Crystal & Space group & Case & Method & Remark & Result \\
\hline
In5GaP4Sb2 & C222 & neutral In vacancy (site 3 of 3), 24-atom cell, from the pure elements & mBEEF & doubtful: it includes the strain energy of another functional's geometry & E$_{form}$ 3.67 eV \\
PdSc$_2$ & Fd$\bar{3}$m, no. 227 & Co$_{Pd}$ center, 1-in-8 replacement & SOGGA & doubtful: it includes the strain energy of another functional's geometry & energy of substitution 1.18 eV \\
Be2SnSiP4 & I-4 & - & PET-OMat-S+D3(BJ) (machine-learned potential) & - & B$_0$ 84 GPa \\
Cu$_2$Pt$_7$ & P$\bar{3}$1m, no. 162 & v$_{Pt}^{0}$ center (next to 6 Cu and 6 Pt), supercell of 27 atoms & hybrid DFT (HSE06) & - & mean density of states in a window of roughly ±0.4 eV centred on E$_F$ 0.685 states/eV per atom \\
NaCNS & Pnma, no. 62 & P$_{S}$ center, 1-in-8 replacement & DFT (r2SCAN) & - & energy of substitution 2.23 eV \\
Mg3MoN4 & C2/m & neutral N vacancy (site 2 of 3), 48-atom cell & DD-r2SCANH & doubtful: differences from other cells or methods may come from unequal k-meshes, smearings or other settings & max. atomic spin moment m$_s$ 0.545 μB \\
Ba4SrSn3O12 & Im-3m & neutral Ba interstitial, 40-atom cell & r2SCAN+SOC & - & mean density of states in a window of roughly ±0.4 eV centred on E$_F$ 0.584 states/eV per atom \\
AlCu$_2$Y$_3$ & P4/mmm, no. 123 & Cu$_{Al}^{0}$ center, 24-atom cell, chemical potentials of the pure elements & hybrid DFT (HSE06) & doubtful: it includes the strain energy of another functional's geometry & E$_{form}$ 0.69 eV \\
Ga$_2$InBaGe & C2, no. 5 & (100) facet, 4.8 Å thin film & mBEEF & doubtful: it includes the strain energy of another functional's geometry & surface formation energy 0.51 J/m2 \\
TiPtCo2 & P21/m & - & PET-OMat-S (machine-learned potential) & - & heat of formation -0.46 eV per atom \\
Ni$_4$Nb & Imma, no. 74 & - & BEEF-vdW & - & mean density of states in a window of roughly ±0.2 eV centred on E$_F$ 0.513 states/eV per atom \\
Nb4CrSi3 & - & (101) film, about 9 Å thick & DFT (r2SCAN) & - & work function 4.10 eV \\
Y$_2$Se$_3$ (yttrium sesquiselenide) & R$\bar{3}$c, no. 167 & (0001) facet, 9.6 Å thin film & TASK & - & electron affinity χ 3.88 eV \\
InGaAlSb3 & Amm2 & Si substituting for Al, 1 in 4 & hybrid DFT (HSE06) & - & energy of substitution 0.92 eV \\
AlMnV$_4$ & P4/mmm, no. 123 & - & PET-OMat-S (machine-learned potential) & - & Hill shear modulus 58.88 GPa; VRH Young's modulus 158.6 GPa; C$_{11}$ 236.3 GPa; C$_{12}$ 146.0 GPa; C$_{13}$ 144.4 GPa; C$_{33}$ 211.7 GPa \\
AgYSSe & P2$_1$, no. 4 & - & MACE-MPA-0+D3(BJ) (machine-learned potential) & - & B$_0$ 63 GPa \\
Zn4S2SeTe & Pmm2 & neutral Se-on-S antisite, 32-atom cell, from the pure elements & DFT-PBEsol & - & E$_{form}$ 0.22 eV \\
CuAg$_9$ & P4/mmm, no. 123 & (110) facet, 8.1 Å thin film & hybrid DFT (HSE06) & - & work function 4.05 eV \\
AlZr$_2$C & R$\bar{3}$m, no. 166 & v$_{Al}^{0}$ center, supercell of 28 atoms & hybrid DFT (HSE06) & - & mean density of states in a window of roughly ±0.4 eV centred on E$_F$ 0.318 states/eV per atom \\
Nb4InC2Bi & P-6m2 & - & MACE-MPA-0 (machine-learned potential) & - & softest optical mode frequency at q = 0 (negative if unstable) 41.07 cm⁻¹ \\
Sn3Ge3Si10 & Cm & - & hybrid DFT (HSE06) & - & calculated largest E$_g$ near the Fermi energy 0.572 eV; calculated ε(lowest unoccupied) − ε(highest occupied) 0.572 eV \\
AuY$_2$P$_2$O & C2/m, no. 12 & S$_{O}$ center, 1-in-6 replacement & DFT (r2SCAN) & - & mean density of states in a window of roughly ±0.4 eV centred on E$_F$ 0.080 states/eV per atom \\
Al$_2$Ni$_2$CoTi & Cmmm, no. 65 & (010) facet, 6.2 Å thin film & optPBE-vdW & - & mean density of states in a window of roughly ±0.2 eV centred on E$_F$ 0.638 states/eV per atom \\
RuMo$_2$TiN$_4$ & P$\bar{3}$m1, no. 164 & (11$\bar{2}$0) facet, 5.7 Å thin film & DFT-PBEsol & - & surface formation energy 2.34 J/m2 \\
GaRh$_3$ & Pm$\bar{3}$m, no. 221 & - & DFT-PBEsol & - & V/N 13.6 A^3/atom \\
CeCu2Si2 & I4/mmm & (100) surface, 4.0 Å film & MS-PBEl & doubtful: it includes the strain energy of another functional's geometry & surface formation energy 1.64 J/m2 \\
L10 CuAu & P4/mmm, no. 123 & vanadium dopant on an Au site, 1-in-16 replacement & DFT (r2SCAN) & - & mean density of states in a window of roughly ±0.4 eV centred on E$_F$ 0.330 states/eV per atom; degree of spin polarisation around E$_F$ 12.89 %; net spin magnetisation per cell 3.418 μB; max. atomic spin moment m$_s$ 2.412 μB \\
Bi$_2$La$_3$Te & P$\bar{3}$m1, no. 164 & (11$\bar{2}$0) facet, 4.6 Å thin film & DFT (LDA) & doubtful: it includes the strain energy of another functional's geometry & surface formation energy 0.87 J/m2 \\
Ni$_3$Pd$_2$GeSi$_3$ & Amm2, no. 38 & v$_{Ni}^{0}$ center (site 2 of 2), supercell of 36 atoms & hybrid DFT (HSE06) & - & mean density of states in a window of roughly ±0.4 eV centred on E$_F$ 0.266 states/eV per atom \\
In$_2$Rh$_3$Mg & P$\bar{3}$m1, no. 164 & Zn$_{In}$ center, 1-in-12 replacement & hybrid DFT (HSE06) & - & energy of substitution 0.58 eV \\
Ru$_3$TaSi$_2$ & P4/mmm, no. 123 & Ta$_{Ru}^{0}$ center (14-fold site), supercell of 24 atoms & r2SCAN+SOC & - & mean density of states in a window of roughly ±0.4 eV centred on E$_F$ 0.538 states/eV per atom \\
SnAg$_3$Mg$_3$ & P6$_3$/m, no. 176 & v$_{Mg}^{0}$ center, supercell of 28 atoms & MS1 & - & mean density of states in a window of roughly ±0.4 eV centred on E$_F$ 0.294 states/eV per atom \\